r²SCAN+rVV10 run on clean InN(0001)-(2×2) with In adatoms, neutral Sb atom on N's site, lateral cell area of 1.30 nm² (remark: includes a rearrangement of the surface; its electronic state is in doubt) finished: mean distance from Sb in the second atomic layer to its bonded host neighbours = 2.77 angstrom